Simulation summary

Compound; Space group; Case; Functional; Remark; E_f [eV]
intermetallic SrMg2In9; P4/mmm; V_In^0 defect (site 1 of 4), 24-atom cell, μi = μi(pure element); SevenNet-l3i5 (machine-learned potential); doubtful: it relaxed to a cell whose proportions differ from the given one's by over 8%; 0.41
TiMo3S4Se4; P3m1; V_S^0 defect (site 1 of 4), 36-atom cell, μi = μi(pure element); LDA; doubtful: it includes the strain energy of another functional's geometry; 3.59
intermetallic Ta8Ir; I4/mmm; Ir_Ta^0 defect (14-fold site), 27-atom supercell, Ta-rich conditions; HSE06; doubtful: it includes the strain energy of another functional's geometry; 1.27
potassium iridium oxide (K3Ir2O6); R-3; V_Ir^0 defect (site 1 of 3), 44-atom cell, μi = μi(pure element); PBEsol; doubtful: the cells may be in different spin or electronic states, so their differences needn't come from the stated change; 2.27
Ti4SiC2Sb; P-6m2; neutral Ti-on-Sb antisite, 32-atom cell, from the pure elements; rev-vdW-DF2; doubtful: it includes the strain energy of another functional's geometry; 0.44
WTi3Mo2C6; C2/m; neutral C vacancy (next to 2 Mo, 3 Ti and 1 W), 36-atom cell, from the pure elements; PET-MAD-S 1.6 (machine-learned potential); -; -0.43
Ge4SSe3; P21/m; S_Se^0 defect (site 2 of 3), 32-atom cell, μi = μi(pure element); rMS-RPBEl; doubtful: it includes the strain energy of another functional's geometry; -0.06
magnesium yttrium scandium carbide (MgY2ScC); P4/mmm; Mg_Y^0 defect, 40-atom cell, μi = μi(pure element); r2SCAN+SOC; doubtful: it includes the strain energy of another functional's geometry; 1.17
intermetallic Ra2ZnBi2; C2/c; V_Ra^0 defect, 30-atom cell, μi = μi(pure element); r2SCAN+rVV10+SOC; doubtful: it includes the strain energy of another functional's geometry; 2.92
Cs4AsI; R-3m; V_As^0 defect, 24-atom cell, μi = μi(pure element); PBEsol; -; 1.75
intermetallic SrCu2Al3; Cmcm; V_Cu^0 defect, 24-atom cell, μi = μi(pure element); PBEsol; -; 1.46
vacancy-ordered double perovskite Cs2TeBr6; Fm-3m; neutral Te vacancy, 36-atom cell, from the pure elements; r²SCAN; -; 4.03
Mg2Cd3S5; R3m; neutral S vacancy (site 5 of 5), 30-atom cell, from the pure elements; r²SCAN; -; 4.10
cobalt telluride (Co3Te4); R-3m; V_Co^0 defect (next to 6 Te), 28-atom supercell, Co-rich conditions; r2SCAN+rVV10; doubtful; 1.49
In2Ga5P4As3; Cm; neutral Ga vacancy (site 4 of 5), 28-atom cell, from the pure elements; PET-OMAD-S+D3(BJ) (machine-learned potential); -; 3.86
tungsten molybdenum nitride (W5MoN6); P3m1; V_W^0 defect (site 5 of 5), 48-atom cell, μi = μi(pure element); r2SCAN+SOC; doubtful: it includes the strain energy of another functional's geometry; 1.29
calcium yttrium nickel arsenide (CaYNi2As2); P63/mmc; Y_Ca^0 defect, 36-atom cell, μi = μi(pure element); r2SCAN+rVV10; -; -0.73
Hf4GePN2; P-6m2; O_i^0 defect, 32-atom cell, μi = μi(pure element); HSE06; doubtful: it includes the strain energy of another functional's geometry; -1.94
Pb3SnSSe3; P1; V_Pb^0 defect (site 3 of 3), 32-atom cell, μi = μi(pure element); PBEsol; -; 1.65
intermetallic Ca3Ag2Zn7; C2/m; Ca_Ag^0 defect, 36-atom cell, μi = μi(pure element); PET-OMat-S (machine-learned potential); -; 0.66
intermetallic WIr2Rh; Amm2; Rh_W^0 defect (site 2 of 2), 32-atom cell, μi = μi(pure element); SevenNet-0 (machine-learned potential); -; 1.58
RuIr5; Cmmm; neutral Ir vacancy (site 1 of 3), 36-atom cell, Ru-rich; r2SCAN+SOC; doubtful: it includes the strain energy of another functional's geometry; 2.44
strontium lutetium bismuth oxide (Sr2LuBiO6); C2/m; Bi_Sr^0 defect, 30-atom cell, μi = μi(pure element); HSE06; doubtful: it includes the strain energy of another functional's geometry; 5.21
scandium indium gallium nitride (ScInGaN3); C2; V_In^0 defect (site 1 of 2), 36-atom cell, μi = μi(pure element); AM05; doubtful: it includes the strain energy of another functional's geometry; 4.51
intermetallic TiPt6Sn; P4/mmm; Pt_Sn^0 defect, 32-atom cell, μi = μi(pure element); PET-OMat-S (machine-learned potential); -; 1.26
TlCr5S8; C2/m; neutral S vacancy (site 1 of 4), 28-atom cell, from the pure elements; MACE-MPA-0 (machine-learned potential); not the ground state; 2.34
Mo4S2Se5Te; Pm; Te_Mo^0 defect (next to 2 S, 3 Se and 1 Te), 24-atom cell, μi = μi(pure element); r2SCAN+D3(BJ); -; 5.55
intermetallic Ti2Al; I4/mmm; V_Al^0 defect, 27-atom supercell, Ti-rich conditions; r²SCAN; -; 1.14
NbMo2Se2Te4; P3m1; V_Mo^0 defect (site 2 of 2), 36-atom cell, μi = μi(pure element); r2SCAN+rVV10; -; 3.17
Au3Cu5Sn8; P-3m1; neutral Sn vacancy (site 4 of 4), 48-atom cell, from the pure elements; r²SCAN; -; 1.16
SnZnSe2; Pmmn; neutral Zn vacancy, 32-atom cell, from the pure elements; vdW-DF-cx; doubtful: it includes the strain energy of another functional's geometry; 0.61
NbW3SSe7; Pm; neutral W vacancy (site 3 of 3), 24-atom cell, from the pure elements; rVV10; -; 3.74